Crystal & Symmetry & Functional & Result \\
\hline
TlAsS2 & P21/c & PBE0 & lattice constant a 6.308 Å; lattice constant b 11.510 Å; lattice constant c 12.893 Å; cell angle β 104.96 degrees \\
tetragonal Ti$_2$Ag & I4/mmm, tetragonal & PET-OMATPES (a learned potential that was trained on r²SCAN), at its own relaxed structure and not DFT's & volume 17.1 Å³/atom \\